Simulation summary

| compound | symmetry | method | renormalized bandgap at 300 K with phonons from r²SCAN [eV] |
|---|---|---|---|
| HfMgO3 | R3c | HSE06's gap, shifted by Allen-Heine-Cardona theory (r²SCAN) and a learned potential's expansion (of a structure that only it relaxed) | 6.14 |